{"formula": "orthorhombic thallium iodide(111) surface", "case": "Tl termination above I", "xc": "r²SCAN+rVV10", "change in distance of the outermost Tl atoms from the slab midplane on relaxation [Å]": -0.14}
{"formula": "stannite Cu2HgSnSe4(001) surface", "sg": "I-42m", "case": "a half-occupied layer of Cu termination above 2 Se", "xc": "r2SCAN", "change in distance of the outermost Cu atoms from the slab midplane on relaxation [Å]": -1.18}
{"formula": "MgAl7(110) surface", "sg": "Fm-3m", "case": "a half-occupied layer of Al termination above MgAl3", "xc": "r2SCAN", "change in distance of the outermost Al atoms from the slab midplane on relaxation [Å]": -0.10}
{"formula": "rock salt lanthanum monotelluride(100) surface", "case": "LaTe termination above LaTe", "xc": "r²SCAN+rVV10", "change in distance of the outermost La atoms from the slab midplane on relaxation [Å]": -0.21, "change in distance of the outermost Te atoms from the slab midplane on relaxation [Å]": 0.25}
{"formula": "sodium yttrium bromide(10-1) surface", "sg": "P2_1/c", "case": "Br termination above Br, Br and Na", "xc": "r²SCAN+rVV10", "change in distance of the outermost Br atoms from the slab midplane on relaxation [Å]": 0.20}
{"formula": "La2NiScO6", "sg": "P21/c", "case": "(010) surface, ending in O over O and La2NiScO2", "xc": "r²SCAN+U", "change in distance of the outermost O atoms from the slab midplane on relaxation [Å]": -0.31}
{"formula": "KZnPO4", "sg": "Pna21", "case": "(100) surface, ending in half a plane of K over O, Zn, PO, 2 O, 2 O, PO, Zn, O, 2 K and O", "xc": "r2SCAN", "change in distance of the outermost K atoms from the slab midplane on relaxation [Å]": -0.25}
{"formula": "MgZn3Te4(102) surface", "sg": "I-42m", "case": "MgZn3Te4 termination above MgZn3Te4", "xc": "r²SCAN+rVV10", "change in distance of the outermost Te atoms from the slab midplane on relaxation [Å]": 0.20, "change in distance of the outermost Zn atoms from the slab midplane on relaxation [Å]": -0.56, "change in distance of the outermost Mg atoms from the slab midplane on relaxation [Å]": -0.47}
{"formula": "Hf4C3O(201) surface", "sg": "Cmmm", "case": "Hf4C3O termination above Hf4C3O", "xc": "r2SCAN", "change in distance of the outermost Hf atoms from the slab midplane on relaxation [Å]": -0.11, "change in distance of the outermost O atoms from the slab midplane on relaxation [Å]": -0.09, "change in distance of the outermost C atoms from the slab midplane on relaxation [Å]": 0.02}
{"formula": "Ni2Ga3(0001) surface", "sg": "P-3m1", "case": "Ga termination above Ni", "xc": "r2SCAN", "change in distance of the outermost Ga atoms from the slab midplane on relaxation [Å]": -0.03}
{"formula": "Sr3CaO4(201) surface", "sg": "Cmmm", "case": "Sr3CaO4 termination above Sr3CaO4", "xc": "r2SCAN", "change in distance of the outermost Ca atoms from the slab midplane on relaxation [Å]": -0.17, "change in distance of the outermost Sr atoms from the slab midplane on relaxation [Å]": 0.01}
{"formula": "Pd2In3", "sg": "P-3m1", "case": "(01-11) surface, ending in In over Pd", "xc": "r2SCAN", "change in distance of the outermost In atoms from the slab midplane on relaxation [Å]": -0.22}
{"formula": "SnB2S4(100) surface", "sg": "P2_1/c", "case": "S termination above Sn", "xc": "r2SCAN", "change in distance of the outermost S atoms from the slab midplane on relaxation [Å]": 0.03}
{"formula": "Ca2NiN2(101) surface", "sg": "I4/mmm", "case": "Ca termination above N", "xc": "r2SCAN", "change in distance of the outermost Ca atoms from the slab midplane on relaxation [Å]": -0.23}
{"formula": "C7H9BrCuN", "sg": "C2/c", "case": "(100) surface, ending in 2 H over 2 H and 2 C", "xc": "r²SCAN+rVV10", "change in distance of the outermost H atoms from the slab midplane on relaxation [Å]": 0.03}
{"formula": "rock salt manganese mononitride(100) surface", "case": "MnN termination above MnN", "xc": "r2SCAN", "change in distance of the outermost Mn atoms from the slab midplane on relaxation [Å]": -0.07, "change in distance of the outermost N atoms from the slab midplane on relaxation [Å]": -0.07}
{"formula": "Ba3Mg2As4(20-1) surface", "sg": "C2/m", "case": "a half-occupied layer of Ba termination above As", "xc": "r²SCAN+rVV10", "change in distance of the outermost Ba atoms from the slab midplane on relaxation [Å]": -0.27}
{"formula": "NiCu(010) surface", "sg": "Pmmn", "case": "NiCu termination above NiCu", "xc": "r2SCAN", "change in distance of the outermost Ni atoms from the slab midplane on relaxation [Å]": -0.04, "change in distance of the outermost Cu atoms from the slab midplane on relaxation [Å]": 0.00}
{"formula": "hexagonal Gd2O3", "sg": "P-3m1", "case": "(01-11) surface, ending in O over Gd", "xc": "r2SCAN", "change in distance of the outermost O atoms from the slab midplane on relaxation [Å]": -0.02}
{"formula": "La8Nb7O22(010) surface", "sg": "Ccc2", "case": "a half-occupied layer of NbO2 termination above La2O2", "xc": "r2SCAN", "change in distance of the outermost O atoms from the slab midplane on relaxation [Å]": -0.01, "change in distance of the outermost Nb atoms from the slab midplane on relaxation [Å]": -0.11}
{"formula": "Sr2Mg(BO3)2(20-1) surface", "sg": "C2/m", "case": "O (out of BO) termination above B (out of BO) and Sr", "xc": "r2SCAN", "change in distance of the outermost O atoms from the slab midplane on relaxation [Å]": -0.52}
{"formula": "TiCuSi2", "sg": "P4/nmm", "case": "(100) surface, ending in TiCuSi2 over TiCuSi2", "xc": "r2SCAN", "change in distance of the outermost Ti atoms from the slab midplane on relaxation [Å]": -0.11, "change in distance of the outermost Cu atoms from the slab midplane on relaxation [Å]": -0.01}
{"formula": "BaMoO3(SeO3)", "sg": "P2_1/c", "case": "(11-1) slab, O termination above BaOSe and O", "xc": "r2SCAN", "change in distance of the outermost O atoms from the slab midplane on relaxation [Å]": -0.18}
{"formula": "Ca3InP3(100) surface", "sg": "Pnma", "case": "a half-occupied layer of P termination above Ca, Ca, P, Ca, InP, InP, Ca, P, Ca, Ca and 2 P", "xc": "r2SCAN", "change in distance of the outermost P atoms from the slab midplane on relaxation [Å]": -0.09}